First-principles data

Task: estimate the MACE-MPA-0 (machine-learned potential) result for SrGaP2O8 in C2/m.
Answer: incompressibility 63 GPa

Task: estimate the LDA (VWN) result for Ti3Cu4 in I4/mmm ((001)-plane biaxial strain: +2.4%) (remark: doubtful: the smearing may have much effect on the result).
Answer: total magnetic moment per atom 0.00 μB/atom

Task: estimate the PET-OMAD-S (machine-learned potential) result for Pt3AuGa4 in P4/mmm (remark: doubtful: it relaxed to a cell whose proportions differ from the given one's by over 8%).
Answer: G_VRH 16.26 GPa, Young's modulus E in the Hill approximation 47.10 GPa, elastic constant C11 167.6 GPa, elastic constant C12 140.5 GPa, elastic constant C13 130.2 GPa and elastic constant C33 263.4 GPa

Task: estimate the HSE06+D3 result for TiPt2S3Se3 in P3m1 (+1.6% biaxial strain parallel to (0001), zero out-of-plane strain).
Answer: calculated smallest direct gap 0.927 eV, strain energy 6.221 meV atom⁻¹ and direction-averaged in-plane stress σ_ip (positive for tension) 3.043 GPa

Q: What does DFT-r2SCAN give for Ag5Ni3 in P2/m?
A: The d_avg (Ni site to first-shell neighbours) is 2.660 angstrom.

Q: What does GAM give for CdGeS2 in P4/mmm (on the lattice of MgGeS2)?
A: The elastic constant C33 is 164.5 GPa, the elastic constant C44 is 33.70 GPa, the Hill-averaged Poisson ratio is 0.281, the longitudinal sound speed in the polycrystalline material is 5.148 km/s, the isotropic aggregate V_S is 2.839 km/s and the Debye characteristic temperature from elastic data is 348.5 K.

Q: What does MACE-MPA-0 (machine-learned potential) give for CoGa2 in P4/mmm?
A: The ΔE_f is -0.31 eV per atom.

Q: What does DFT-PBEsol give for Hf2ZrTi3Ge2Si in Amm2 (same cell size and shape as ZrNb2Ti3Ge2Si)?
A: The R(589 nm) is 50.42 %, the index of refraction at 589 nm is 2.623, the extinction coefficient κ (λ = 589 nm) is 2.835, the index of refraction at 193 nm is 2.197 and the extinction coefficient κ (λ = 193 nm) is 2.034.

Q: What does DFT-r2SCAN give for Mg3SnGe5P6 in Cm?
A: The ΔE_f is -0.18 eV per atom.

Q: What does MACE-MPA-0 (machine-learned potential) give for ScNb2O6 in P-1?
A: The atomic volume is 12.3 Å³ per atom.

Q: What does WC give for Au2CuBi in Fm-3m?
A: The atomic volume is 18.8 Å³ per atom.

Task: estimate the DFT (LDA) result for C6H18Cr2N12 in R-3 (external pressure of 1 GPa).
Answer: largest single-site spin moment (m_max) 2.921 μ_B

Q: What does rMS-RPBEl give for MoZrTi2O8 in P422?
A: The largest single-site spin moment (m_max) is 1.650 μ_B.

Task: estimate the PET-OMat-S (machine-learned potential) result for Pd3Se4 in Fd-3m (same cell size and shape as Mn3Se4).
Answer: incompressibility 68 GPa

Q: What does DFT-PBEsol give for Fe3Pd8 in C2/m?
A: The lowest ω_opt(Γ) (< 0 if imaginary) is 69.73 cm^-1.

Q: What does DFT-HSE06 give for Mn5B2 in C2/c (+2% uniaxial strain along [010]) (remark: doubtful: the result may owe much to the strain of another method's geometry)?
A: The D(E) averaged from about 0.4 eV below to about 0.4 eV above E_F is 0.311 states/eV per atom, the near-E_F spin polarization is -18.87 % and the largest single-site spin moment (m_max) is 3.173 μ_B.

Q: What does DFT-r2SCAN give for InAl2BP4 in Imm2?
A: The calculated energy gap is 0.00 eV.

Q: What does DFT-PBEsol give for ordered SrS0.8Se0.2 in C2/m?
A: The calculated energy gap is 2.17 eV.

Q: What does rVV10 give for AtIBr2 in Cmc21?
A: The distance from astatine to the furthest atom in its first coordination sphere is 3.054 angstrom.

Task: estimate the DFT-PBEsol result for CrCo8 in I4/mmm (remark: doubtful).
Answer: atomic volume 10.3 Å³ per atom

Task: estimate the DFT-PBEsol result for Cr4AgHgSe8 in F-43m.
Answer: incompressibility 77 GPa

Q: What does MACE-MPA-0 (machine-learned potential) give for Ru2PtNiAl4 in P4mm (remark: without LO-TO splitting)?
A: The highest phonon wavenumber at q = 0 (without LO–TO splitting) is 356 cm^-1.

Task: estimate the DFT-PBEsol result for ScPtNiCu in Pmmm.
Answer: D(E) averaged from about 0.2 eV below to about 0.2 eV above E_F 0.241 states/eV per atom and mean Fermi speed 3.730 10⁵ m/s

Q: What does DFT-r2SCAN give for In2F3 in C2/m (+0.75% biaxial strain in the (001) plane)?
A: The atomic volume is 18.1 Å³ per atom.